First-principles data

* Sr2OsO6 (P-3), neutral Sr vacancy, 27-atom cell, from the pure elements: MACE-MPA-0 (machine-learned potential) formation energy E_f 6.93 eV
* HfPd9Sn2 (P4/mmm), neutral Pd vacancy (site 3 of 4), 24-atom cell, from the pure elements: LDA (remark: doubtful: it includes the strain energy of another functional's geometry) formation energy E_f 1.71 eV
* TaNbMo4P6 (P-6m2), neutral Mo-on-Nb antisite, 48-atom cell, from the pure elements: SOGGA (remark: doubtful: it includes the strain energy of another functional's geometry) formation energy E_f 0.72 eV
* IrNiSi (P4/nmm), neutral Ir-on-Ni antisite, 24-atom cell, from the pure elements: r2SCAN formation energy E_f 0.58 eV